DFT results

With r²SCAN+D3(BJ), we obtain for Sn3ZnO4 [Amm2] a hole mass (harmonic mean over directions) of 0.710 m_e.
With r2SCAN meta-GGA, we obtain for CsRb2Au3Br6 [C2/m] (remark: doubtful) a hole mass (harmonic mean over directions) of 1.819 m_e.
Calculations on Ca2TeI2 [R-3m] with rVV10 yield a hole mass (harmonic mean over directions) of 0.546 m_e, a shear modulus (Hill average) of 11.63 GPa, a Young's modulus (Hill average) of 29.53 GPa, an elastic constant C11 of 44.56 GPa and an elastic constant C12 of 12.71 GPa.
Calculations on AgMgRhH6 [F-43m] with AM05 yield a hole mass (harmonic mean over directions) of 0.771 m_e, a shear modulus (Hill average) of 20.26 GPa, a Young's modulus (Hill average) of 55.88 GPa, an elastic constant C11 of 105.1 GPa and an elastic constant C12 of 62.92 GPa.
With HSE06 hybrid DFT, we obtain for Ba2SrTiSn2O9 [P-3m1] a hole mass (harmonic mean over directions) of 1.068 m_e, a shear modulus (Hill average) of 105.9 GPa, a Young's modulus (Hill average) of 263.2 GPa, an elastic constant C11 of 314.6 GPa, an elastic constant C12 of 100.7 GPa and an elastic constant C13 of 97.86 GPa.
With r²SCAN+rVV10, we obtain for CsKFeGeTe4 [I222] (remark: doubtful) a hole mass (harmonic mean over directions) of 1.175 m_e.
With r2SCAN meta-GGA, we obtain for FrBrCl [C2/m] (remark: doubtful) a hole mass (harmonic mean over directions) of 1.461 m_e.
With AM05, we obtain for Cs3Li2Br5 [Imm2] a hole mass (harmonic mean over directions) of 1.121 m_e.